Calculated properties

| Crystal | Case | Method | Remark | r_min(Ta-Ta) within the cluster [Å] | min. distance to a surface nitrogen atom [Å] | Σq_Bader over the cluster atoms [e] | net spin magnetization of the cluster by Hirshfeld partitioning [Bohr magnetons] | Adhesion energy of the cluster to the support, without cluster relaxation energy (positive = attractive) [eV] |
|---|---|---|---|---|---|---|---|---|
| a 4-atom Ta cluster on bare ZrN(100) | lowest heaped or upright form | r²SCAN+rVV10 | the program warned about an electronic state | 2.44 | 2.08 | -0.21 | 2.7 | 7.90 |